{"compound": "NbTaNa₂O₆", "space_group": "#146", "method": "LDA", "remark": "doubtful: it includes the strain energy of another functional's geometry", "energy of formation [eV per atom]": -2.89}